Calculated properties

tetragonal Lu5Pd4 (space group I4/mmm, tetragonal) was studied in r2SCAN, where its formation energy equals -0.82 eV/atom. Within r2SCAN+rVV10, tetragonal PbZr3Si4O16 (space group I-42d, tetragonal) is found to have a formation energy of -3.10 eV/atom. Within PBE, hexagonal RbPd5 (space group P6/mmm, hexagonal) is found to have a formation energy of 0.11 eV/atom. Within r2SCAN+rVV10, BiScO4 (space group P2/c) is found to have a formation energy of -2.21 eV/atom. Within r2SCAN, monoclinic RbBa3(N3)Te3 (space group P2/m, monoclinic) is found to have a formation energy of -1.33 eV/atom. NbRh5 (space group R-3m) was studied in PBE, where its formation energy equals -0.34 eV/atom. rhombohedral Sc2GeBr2 (space group R-3m, rhombohedral) was studied in r2SCAN+rVV10, where its formation energy equals -1.53 eV/atom. Within r2SCAN, pyrochlore scandium pyrogermanate is found to have a formation energy of -2.77 eV/atom. rhombohedral Lu6WO12 (space group R-3, rhombohedral) was studied in r2SCAN, where its formation energy equals -3.60 eV/atom. Within HSE06+D3, monoclinic ZrSnS4 (space group P2/m, monoclinic) is found to have a formation energy of -1.06 eV/atom. Within r2SCAN, Au2ZrAl (space group Fm-3m) is found to have a formation energy of -0.58 eV/atom. Within r2SCAN, orthorhombic indium oxyhydroxide (space group Pmn21, orthorhombic) is found to have a formation energy of -1.57 eV/atom.